DFT results

1. MgIn2SnSb4 in P-42m: r2SCAN+rVV10, with faces that a learned potential relaxed and DFT didn't formation energy of a 5 nm nanoparticle from MLIP-relaxed slabs (no DFT relaxation) -0.014 eV atom⁻¹
2. LiNa4F5 in No. 87, face: (0 0 1): r2SCAN+rVV10, with faces that a learned potential relaxed and DFT didn't formation energy of a 5 nm nanoparticle from MLIP-relaxed slabs (no DFT relaxation) -2.960 eV atom⁻¹
3. Hf3In2B4 in P-3m1: r2SCAN, with faces that a learned potential relaxed and DFT didn't formation energy of a 5 nm nanoparticle from MLIP-relaxed slabs (no DFT relaxation) -0.548 eV atom⁻¹
4. Zr4Sc2GeSe12 in No. 12: r2SCAN, with faces that a learned potential relaxed and DFT didn't formation energy of a 5 nm nanoparticle from MLIP-relaxed slabs (no DFT relaxation) -1.404 eV atom⁻¹
5. Ga4Si9P10Te3 in No. 200: r2SCAN+rVV10, with faces that a learned potential relaxed and DFT didn't formation energy of a 5 nm nanoparticle from MLIP-relaxed slabs (no DFT relaxation) -0.088 eV atom⁻¹
6. Ag2Cd3Al in P63/mmc, face: (0 0 1): r2SCAN+rVV10, with faces that a learned potential relaxed and DFT didn't formation energy of a 5 nm nanoparticle from MLIP-relaxed slabs (no DFT relaxation) 0.108 eV atom⁻¹
7. Sn4Ga3CdCsTe4 in No. 164: r2SCAN+rVV10, with faces that a learned potential relaxed and DFT didn't formation energy of a 5 nm nanoparticle from MLIP-relaxed slabs (no DFT relaxation) -0.246 eV atom⁻¹
8. Ba3BeO5 in No. 4: PBEsol, with faces that a learned potential relaxed and DFT didn't formation energy of a 5 nm nanoparticle from MLIP-relaxed slabs (no DFT relaxation) -2.319 eV atom⁻¹
9. Cu2LiPSe4 in No. 82: PBEsol, with faces that a learned potential relaxed and DFT didn't formation energy of a 5 nm nanoparticle from MLIP-relaxed slabs (no DFT relaxation) -0.252 eV atom⁻¹
10. InSiO3 in No. 15: r2SCAN, with faces that a learned potential relaxed and DFT didn't formation energy of a 5 nm nanoparticle from MLIP-relaxed slabs (no DFT relaxation) -2.255 eV atom⁻¹
11. Zn4SrS5 in No. 198: r2SCAN+rVV10, with faces that a learned potential relaxed and DFT didn't formation energy of a 5 nm nanoparticle from MLIP-relaxed slabs (no DFT relaxation) -1.086 eV atom⁻¹
12. TiZrC2 in No. 166: r2SCAN, with faces that a learned potential relaxed and DFT didn't formation energy of a 5 nm nanoparticle from MLIP-relaxed slabs (no DFT relaxation) -0.709 eV atom⁻¹